Computed values

Q: What does MACE-MPA-0 (machine-learned potential) give for Si2SbAsTe5 (P3m1) (P3m1 order with 30% unlike pairs) (remark: doubtful: it includes the strain energy of another functional's geometry)?
A: The configurational energy relative to the ordered P3m1 structure containing 20% unlike pairs is -5.513 meV atom⁻¹.

Task: estimate the WC result for MgHgZn2S4 (P3m1) (P3m1 order with 10% unlike pairs) (remark: doubtful: it includes the strain energy of another functional's geometry).
Answer: configurational energy relative to the ordered P3m1 structure containing 20% unlike pairs 0.177 meV atom⁻¹

Q: What does r²SCAN give for Janus SnSSe (P3m1 order with 50% unlike pairs) (remark: doubtful: it includes the strain energy of another functional's geometry)?
A: The configurational energy relative to the ordered P3m1 structure containing 20% unlike pairs is 2.350 meV atom⁻¹.

Q: What does r²SCAN give for MgCdZn2O4 (P3m1) (P3m1 order with 40% unlike pairs) (remark: doubtful: it includes the strain energy of another functional's geometry)?
A: The configurational energy relative to the ordered P3m1 structure containing 20% unlike pairs is -3.581 meV atom⁻¹.

Task: estimate the MACE-MPA-0+D3(BJ) (machine-learned potential) result for Mo2S3Te (P-3m1) (P3m1 order with 5% unlike pairs).
Answer: configurational energy relative to the ordered P3m1 structure containing 20% unlike pairs 1.736 meV atom⁻¹

Q: What does PBE+U give for MnZn4S5 (P6_3mc) (remark: doubtful: it includes the strain energy of another functional's geometry)?
A: The configurational energy relative to the ordered P3m1 structure containing 20% unlike pairs is -0.092 meV atom⁻¹.

Task: estimate the Stillinger-Weber (force field) result for Zn4S2SeTe (P3m1) (P3m1 order with 10% unlike pairs).
Answer: configurational energy relative to the ordered P3m1 structure containing 20% unlike pairs -0.009 meV atom⁻¹

Q: What does GGA-PBEsol give for Cd4HgSe5 (P3m1) (P3m1 order with 10% unlike pairs)?
A: The configurational energy relative to the ordered P3m1 structure containing 20% unlike pairs is -0.575 meV atom⁻¹.